Simulation summary

Compound & Space group & Case & Functional & Result \\
\hline
Ag$_2$MgGeSe$_3$Te & Cm, No. 8 & - & PET-OMat-S (machine-learned potential) & G$_H$ 13.43 GPa; modulus of elasticity (Hill average) 36.44 GPa; VRH Poisson's ratio 0.357; polycrystalline P-wave velocity 3.475 km/s; transverse elastic wave velocity in the polycrystal 1.639 km/s; Debye characteristic temperature from elastic data 180.6 K \\
Ga$_2$Al$_3$BAs$_6$ & Cm, No. 8 & - & PET-OMAD-S (machine-learned potential) & G$_H$ 40.76 GPa; modulus of elasticity (Hill average) 103.0 GPa; VRH Poisson's ratio 0.263; empirically predicted hardness H$_V$ 6.154 GPa; polycrystalline P-wave velocity 5.337 km/s; transverse elastic wave velocity in the polycrystal 3.027 km/s \\
Hf$_2$FeN & R$\bar{3}$m, No. 166 & - & MACE-MPA-0 (machine-learned potential) & G$_H$ 57.83 GPa; modulus of elasticity (Hill average) 150.3 GPa; elastic stiffness coefficient c$_{11}$ 257.6 GPa; elastic stiffness coefficient c$_{12}$ 111.1 GPa; elastic stiffness coefficient c$_{13}$ 64.05 GPa; elastic stiffness coefficient c$_{33}$ 170.3 GPa \\
ordered Na$_{0.5}$Li$_{0.5}$PbCl$_3$ & R3, No. 146 & keeping the NaLiSn$_2$Cl$_6$ lattice & MACE-MPA-0 (machine-learned potential) & G$_H$ 7.06 GPa; modulus of elasticity (Hill average) 18.42 GPa; elastic stiffness coefficient c$_{11}$ 25.38 GPa; elastic stiffness coefficient c$_{12}$ 13.43 GPa; elastic stiffness coefficient c$_{13}$ 10.27 GPa; elastic stiffness coefficient c$_{33}$ 23.13 GPa \\
La$_6$Sb$_3$PSe$_2$ & C2/m, No. 12 & - & MACE-MPA-0 (machine-learned potential) & G$_H$ 33.31 GPa; modulus of elasticity (Hill average) 83.77 GPa; VRH Poisson's ratio 0.257; polycrystalline P-wave velocity 4.089 km/s; transverse elastic wave velocity in the polycrystal 2.338 km/s; Debye characteristic temperature from elastic data 244.9 K \\
Zr$_2$Ag$_2$Mg$_3$Sn & Fmmm, No. 69 & - & SevenNet-0 (machine-learned potential) & G$_H$ 22.72 GPa; modulus of elasticity (Hill average) 62.06 GPa; VRH Poisson's ratio 0.366; polycrystalline P-wave velocity 4.264 km/s; transverse elastic wave velocity in the polycrystal 1.961 km/s; Debye characteristic temperature from elastic data 239.5 K \\
RuZr$_2$N & Immm, No. 71 & - & MACE-MPA-0 (machine-learned potential) & G$_H$ 40.95 GPa; modulus of elasticity (Hill average) 112.3 GPa; VRH Poisson's ratio 0.371; polycrystalline P-wave velocity 5.145 km/s; transverse elastic wave velocity in the polycrystal 2.326 km/s; Debye characteristic temperature from elastic data 307.9 K \\
Sr$_3$IrC$_3$P$_2$N & Pm, No. 6 & - & PBEsol & G$_H$ 17.41 GPa; modulus of elasticity (Hill average) 44.27 GPa; VRH Poisson's ratio 0.272; polycrystalline P-wave velocity 3.478 km/s; transverse elastic wave velocity in the polycrystal 1.948 km/s \\